Simulation summary

At the PBE+D3(BJ) level, a 2D sheet of Bi3SbTe6 (Cm) (1-layer) shows a mean distance to the nearest neighbour of 3.055 Å, a height between the outermost atoms of 7.556 Å, a lattice constant a of 4.319 Å and a lattice constant b of 7.494 Å.
According to GGA-PBEsol, the (11-20) surface plane of ZnHfO3 (R3c) (10.6 Å thick film) has a mean distance to the nearest neighbour of 1.961 Å, a distance between the film's outermost nuclei of 9.964 Å and a shortest distance between two atoms of 1.824 Å.
According to GGA-PBEsol, the (10-10) surface plane of Mn3Ir (P6_3/mmc) (8.9 Å thick film) (remark: doubtful) has a mean distance to the nearest neighbour of 2.389 Å, a distance between the film's outermost nuclei of 7.259 Å and a shortest distance between two atoms of 2.327 Å.
According to GGA-PBEsol, the (101) surface plane of tetragonal BaFe2As2 (11.2 Å thick film) (remark: doubtful) has a mean distance to the nearest neighbour of 2.474 Å, a distance between the film's outermost nuclei of 10.11 Å and a shortest distance between two atoms of 2.234 Å.
According to GGA-PBE, the (001) surface plane of NaCl-type LuBi (12.4 Å thick film) has a mean distance to the nearest neighbour of 3.071 Å, a distance between the film's outermost nuclei of 9.741 Å and a shortest distance between two atoms of 3.014 Å.
At the GGA-PBE level, the (110) surface plane of K (Im-3m) (18.7 Å thick film) shows a mean distance to the nearest neighbour of 4.539 Å, a distance between the film's outermost nuclei of 14.94 Å and a shortest distance between two atoms of 4.539 Å.
According to GGA-PBE, the (100) surface of HfO2 (P42/nmc) (10.8 Å film) has a mean distance to the nearest neighbour of 2.031 Å, a distance between the film's outermost nuclei of 9.398 Å and a shortest distance between two atoms of 2.005 Å.
At the rev-vdW-DF2 level, a 2D sheet of ZnGeSb2 (P-4m2) (3-layer-thick film) shows a mean distance to the nearest neighbour of 2.796 Å, a height between the outermost atoms of 14.61 Å and a mean spacing of the layers of 5.502 Å.